{"compound": "Y2Ru3Si", "space_group": "P63/mmc", "method": "DFT-r2SCAN", "reflectivity for light of wavelength 450 nm [%]": 57, "reflectivity for light of wavelength 550 nm [%]": 59, "reflectivity for light of wavelength 633 nm [%]": 58, "reflectivity for light of wavelength 650 nm [%]": 59}
{"compound": "ErNiGe2", "space_group": "Immm", "method": "DFT-r2SCAN", "reflectivity for light of wavelength 450 nm [%]": 46, "reflectivity for light of wavelength 550 nm [%]": 51, "reflectivity for light of wavelength 633 nm [%]": 50, "reflectivity for light of wavelength 650 nm [%]": 50}
{"compound": "SrRuP", "space_group": "P4/nmm", "method": "r²SCAN+rVV10", "reflectivity for light of wavelength 450 nm [%]": 31, "reflectivity for light of wavelength 550 nm [%]": 41, "reflectivity for light of wavelength 633 nm [%]": 43, "reflectivity for light of wavelength 650 nm [%]": 42}
{"compound": "monoclinic Tl2InSe3", "space_group": "C2/c, No. 15", "method": "r²SCAN+rVV10", "reflectivity for light of wavelength 450 nm [%]": 34, "reflectivity for light of wavelength 550 nm [%]": 39, "reflectivity for light of wavelength 633 nm [%]": 42, "reflectivity for light of wavelength 650 nm [%]": 42}
{"compound": "tetragonal MgTiIn2", "space_group": "P4/mmm, No. 123", "method": "DFT-r2SCAN", "reflectivity for light of wavelength 450 nm [%]": 62, "reflectivity for light of wavelength 550 nm [%]": 61, "reflectivity for light of wavelength 633 nm [%]": 57, "reflectivity for light of wavelength 650 nm [%]": 57}
{"compound": "Mg4AuBi", "space_group": "P4/mmm", "method": "DFT-r2SCAN", "reflectivity for light of wavelength 450 nm [%]": 49, "reflectivity for light of wavelength 550 nm [%]": 41, "reflectivity for light of wavelength 633 nm [%]": 37, "reflectivity for light of wavelength 650 nm [%]": 37}
{"compound": "rhombohedral Ca2MgAl3", "space_group": "R-3m, No. 166", "method": "DFT-r2SCAN", "reflectivity for light of wavelength 450 nm [%]": 59, "reflectivity for light of wavelength 550 nm [%]": 57, "reflectivity for light of wavelength 633 nm [%]": 64, "reflectivity for light of wavelength 650 nm [%]": 64}
{"compound": "hexagonal Ba2Cu6As3", "space_group": "P-62m, No. 189", "method": "DFT-r2SCAN", "reflectivity for light of wavelength 450 nm [%]": 45, "reflectivity for light of wavelength 550 nm [%]": 37, "reflectivity for light of wavelength 633 nm [%]": 45, "reflectivity for light of wavelength 650 nm [%]": 45}
{"compound": "tetragonal Ni2Au2In", "space_group": "P4/mbm, No. 127", "method": "DFT-r2SCAN", "reflectivity for light of wavelength 450 nm [%]": 52, "reflectivity for light of wavelength 550 nm [%]": 52, "reflectivity for light of wavelength 633 nm [%]": 56, "reflectivity for light of wavelength 650 nm [%]": 57}
{"compound": "tetragonal MgRhZn2", "space_group": "P4/mmm, No. 123", "method": "DFT-r2SCAN", "reflectivity for light of wavelength 450 nm [%]": 39, "reflectivity for light of wavelength 550 nm [%]": 40, "reflectivity for light of wavelength 633 nm [%]": 58, "reflectivity for light of wavelength 650 nm [%]": 62}
{"compound": "tetragonal BaAg2Bi2", "space_group": "I4/mmm, No. 139", "method": "r²SCAN+rVV10", "reflectivity for light of wavelength 450 nm [%]": 47, "reflectivity for light of wavelength 550 nm [%]": 46, "reflectivity for light of wavelength 633 nm [%]": 45, "reflectivity for light of wavelength 650 nm [%]": 46}
{"compound": "tetragonal Nb5Pd4As4", "space_group": "I4/m, No. 87", "method": "DFT-r2SCAN", "reflectivity for light of wavelength 450 nm [%]": 50, "reflectivity for light of wavelength 550 nm [%]": 51, "reflectivity for light of wavelength 633 nm [%]": 50, "reflectivity for light of wavelength 650 nm [%]": 51}
{"compound": "Ti2Co3Ge2", "space_group": "R3m", "method": "DFT-r2SCAN", "reflectivity for light of wavelength 450 nm [%]": 54, "reflectivity for light of wavelength 550 nm [%]": 53, "reflectivity for light of wavelength 633 nm [%]": 53, "reflectivity for light of wavelength 650 nm [%]": 53}
{"compound": "tetragonal Y5AuGa2", "space_group": "I4/mcm, No. 140", "method": "DFT-r2SCAN", "reflectivity for light of wavelength 450 nm [%]": 37, "reflectivity for light of wavelength 550 nm [%]": 54, "reflectivity for light of wavelength 633 nm [%]": 62, "reflectivity for light of wavelength 650 nm [%]": 62}
{"compound": "monoclinic In2GaF6", "space_group": "C2/m, No. 12", "method": "DFT-r2SCAN", "reflectivity for light of wavelength 450 nm [%]": 24, "reflectivity for light of wavelength 550 nm [%]": 37, "reflectivity for light of wavelength 633 nm [%]": 37, "reflectivity for light of wavelength 650 nm [%]": 37}
{"compound": "NiSbSe", "space_group": "P213", "method": "DFT-r2SCAN", "reflectivity for light of wavelength 450 nm [%]": 55, "reflectivity for light of wavelength 550 nm [%]": 47, "reflectivity for light of wavelength 633 nm [%]": 50, "reflectivity for light of wavelength 650 nm [%]": 50}
{"compound": "monoclinic Mg3Au2Ga4", "space_group": "C2/m, No. 12", "method": "DFT-r2SCAN", "reflectivity for light of wavelength 450 nm [%]": 68, "reflectivity for light of wavelength 550 nm [%]": 68, "reflectivity for light of wavelength 633 nm [%]": 68, "reflectivity for light of wavelength 650 nm [%]": 68}
{"compound": "monoclinic La3Pt2Si4", "space_group": "C2/m, No. 12", "method": "DFT-r2SCAN", "reflectivity for light of wavelength 450 nm [%]": 42, "reflectivity for light of wavelength 550 nm [%]": 39, "reflectivity for light of wavelength 633 nm [%]": 44, "reflectivity for light of wavelength 650 nm [%]": 45}
{"compound": "Sc2CuAl9", "space_group": "P4/mmm", "method": "DFT-r2SCAN", "reflectivity for light of wavelength 450 nm [%]": 66, "reflectivity for light of wavelength 550 nm [%]": 69, "reflectivity for light of wavelength 633 nm [%]": 69, "reflectivity for light of wavelength 650 nm [%]": 69}
{"compound": "tetragonal NbW4Si10", "space_group": "I4/mmm, No. 139", "method": "DFT-r2SCAN", "reflectivity for light of wavelength 450 nm [%]": 52, "reflectivity for light of wavelength 550 nm [%]": 47, "reflectivity for light of wavelength 633 nm [%]": 44, "reflectivity for light of wavelength 650 nm [%]": 43}
{"compound": "monoclinic CuAu2ZnAl", "space_group": "P2_1/m, No. 11", "method": "DFT-r2SCAN", "reflectivity for light of wavelength 450 nm [%]": 66, "reflectivity for light of wavelength 550 nm [%]": 66, "reflectivity for light of wavelength 633 nm [%]": 70, "reflectivity for light of wavelength 650 nm [%]": 71}
{"compound": "tetragonal Sc4ZrCu", "space_group": "P4/mmm, No. 123", "method": "DFT-r2SCAN", "reflectivity for light of wavelength 450 nm [%]": 45, "reflectivity for light of wavelength 550 nm [%]": 48, "reflectivity for light of wavelength 633 nm [%]": 57, "reflectivity for light of wavelength 650 nm [%]": 57}
{"compound": "Sr2Pd3Ga", "space_group": "P63/mmc", "method": "DFT-r2SCAN", "reflectivity for light of wavelength 450 nm [%]": 50, "reflectivity for light of wavelength 550 nm [%]": 47, "reflectivity for light of wavelength 633 nm [%]": 56, "reflectivity for light of wavelength 650 nm [%]": 58}
{"compound": "FrPdPo", "space_group": "C2/m", "method": "r²SCAN+rVV10", "reflectivity for light of wavelength 450 nm [%]": 23, "reflectivity for light of wavelength 550 nm [%]": 20, "reflectivity for light of wavelength 633 nm [%]": 18, "reflectivity for light of wavelength 650 nm [%]": 18}
{"compound": "orthorhombic BaAu3", "space_group": "Pmmm, No. 47", "method": "DFT-r2SCAN", "reflectivity for light of wavelength 450 nm [%]": 43, "reflectivity for light of wavelength 550 nm [%]": 47, "reflectivity for light of wavelength 633 nm [%]": 46, "reflectivity for light of wavelength 650 nm [%]": 46}
{"compound": "V5Mn4Pd", "space_group": "P4/mmm", "method": "DFT-r2SCAN", "reflectivity for light of wavelength 450 nm [%]": 50, "reflectivity for light of wavelength 550 nm [%]": 49, "reflectivity for light of wavelength 633 nm [%]": 52, "reflectivity for light of wavelength 650 nm [%]": 52}
{"compound": "Nb5Si4", "space_group": "P63/mcm", "method": "DFT-r2SCAN", "reflectivity for light of wavelength 450 nm [%]": 47, "reflectivity for light of wavelength 550 nm [%]": 53, "reflectivity for light of wavelength 633 nm [%]": 55, "reflectivity for light of wavelength 650 nm [%]": 57}
{"compound": "orthorhombic In3Ga4Sn4", "space_group": "Amm2, No. 38", "method": "DFT-r2SCAN", "reflectivity for light of wavelength 450 nm [%]": 88, "reflectivity for light of wavelength 550 nm [%]": 88, "reflectivity for light of wavelength 633 nm [%]": 88, "reflectivity for light of wavelength 650 nm [%]": 88}
{"compound": "trigonal Sr3Fe2PtO9", "space_group": "P-3m1, No. 164", "method": "r²SCAN+U", "reflectivity for light of wavelength 450 nm [%]": 18, "reflectivity for light of wavelength 550 nm [%]": 26, "reflectivity for light of wavelength 633 nm [%]": 26, "reflectivity for light of wavelength 650 nm [%]": 23}
{"compound": "cubic NpFe", "space_group": "Fd-3m, No. 227", "method": "DFT-r2SCAN", "reflectivity for light of wavelength 450 nm [%]": 62, "reflectivity for light of wavelength 550 nm [%]": 69, "reflectivity for light of wavelength 633 nm [%]": 67, "reflectivity for light of wavelength 650 nm [%]": 66}
{"compound": "cubic TaMnFeIr", "space_group": "F-43m, No. 216", "method": "DFT-r2SCAN", "reflectivity for light of wavelength 450 nm [%]": 52, "reflectivity for light of wavelength 550 nm [%]": 57, "reflectivity for light of wavelength 633 nm [%]": 56, "reflectivity for light of wavelength 650 nm [%]": 57}
{"compound": "triclinic TiPd4Cu5", "space_group": "P-1, No. 2", "method": "DFT-r2SCAN", "reflectivity for light of wavelength 450 nm [%]": 63, "reflectivity for light of wavelength 550 nm [%]": 69, "reflectivity for light of wavelength 633 nm [%]": 66, "reflectivity for light of wavelength 650 nm [%]": 65}